Formula; Symmetry; System; Method; Remark; Result
monoclinic HfO2; P21/c; Zr–Cu defect pair (Zr_{Hf}–Cu_{i}); DFT-HSE06; -; "binding energy (positive if they attract) (Fermi level at the host's own trapped hole's level) 0.08 eV; binding energy (positive if they attract) (Fermi level at mid-gap) 0.02 eV; binding energy (positive if they attract) (Fermi level at the conduction band's bottom) 0.09 eV; binding energy (positive if they attract) (between neutral defects) 0.14 eV"
α-Al2O3; R-3c; Ge–Ti defect pair (Ge_{Al}–Ti_{Al}); DFT-r2SCAN; -; "binding energy (positive if they attract) (Ge_Al(+1) + Ti_Al(+1) → Ge_Al–Ti_Al(+2)) -0.36 eV; binding energy (positive if they attract) (Ge_Al(+1) + Ti_Al(0) → Ge_Al–Ti_Al(+1)) 0.10 eV; binding energy (positive if they attract) (Ge_Al(-1) + Ti_Al(0) → Ge_Al–Ti_Al(-1)) 0.26 eV; binding energy (positive if they attract) (Ge_Al(-1) + Ti_Al(-1) → Ge_Al–Ti_Al(-2)) -0.20 eV"
monoclinic ZrO2; P21/c; Ta–O defect pair (Ta_{Zr}–O_{i}); DFT-r2SCAN; Ta_Zr–O_i(+1) is lower with its parts further apart; binding energy (positive if they attract) (Ta_Zr(+1) + O_i(0) → Ta_Zr–O_i(+1)) -0.19 eV
HfZrO4; Pc; vacancy–vacancy defect pair (V_{Hf}–V_{O}), chemically ordered alloy; DFT-HSE06; "v_Hf–v_O(-6) may not be converged; v_Hf can rearrange into a lower defect"; binding energy (positive if they attract) (Fermi level at the conduction band's bottom) -0.42 eV
alpha-quartz SiO2; P3221; B–vacancy defect pair (B_{Si}–V_{O}); DFT-HSE06; -; "binding energy (positive if they attract) (B_Si(-1) + v_O(+2) → B_Si–v_O(+1)) 4.79 eV; binding energy (positive if they attract) (B_Si(0) + v_O(0) → B_Si–v_O(0)) 3.18 eV; binding energy (positive if they attract) (B_Si(-1) + v_O(0) → B_Si–v_O(-1)) -0.16 eV"
4H-SiC; -; Si–H defect pair (Si_{C}–H_{i}); DFT-r2SCAN; -; "binding energy (positive if they attract) (Si_C(0) + H_i(+1) → Si_C–H_i(+1)) 0.53 eV; binding energy (positive if they attract) (Si_C(0) + H_i(-1) → Si_C–H_i(-1)) 0.28 eV"
monoclinic Ga2O3; -; C–Ga defect pair (C_{O}–Ga_{i}); DFT-HSE06; "C_O–Ga_i(+7) may not be converged; C_O(+5) may not be converged"; binding energy (positive if they attract) (Fermi level at the host's own trapped hole's level) -2.75 eV
bixbyite In2O3; Ia-3; Mg–W defect pair (Mg_{In}–W_{In}); DFT-HSE06; the host may rearrange around Mg_In(+1); binding energy (positive if they attract) (Fermi level at the host's own trapped hole's level) 0.38 eV